- wurtzite cadmium(II) selenide, +1% uniaxial strain along [0001]: PBE strain-induced change in total energy 0.500 meV per atom, σ_uniaxial (tensile > 0) 0.555 GPa
- Ag2TaNbO6 (R3, rhombohedral), +2% biaxial strain in the (0001) plane, other dimensions held: PET-OMat-S+D3(BJ) (machine-learned potential) strain-induced change in total energy 9.371 meV per atom, ⟨σ∥⟩ (tension positive) 5.734 GPa